| compound | case | method | remark | quadrupole coupling C_Q of ¹⁷O [MHz] |
|---|---|---|---|---|
| amorphous oxide of In and Zn in the atomic ratio 2:1 | O atom (bonded to 3 In; 2.93 Å from the defect) at interstitial H (charge -1; as a hydroxyl; nearest metals Zn at 2.1 Å, Zn at 2.4 Å, In at 2.7 Å, In at 2.8 Å and In at 2.9 Å) | HSE06 on r2SCAN geometries | such values missed their lab check; a learned potential made the glass; it may ionize in a larger cell; metals trap two of the electrons, and in HSE06 such forms are almost never as stable as charge +1 | -2.01 |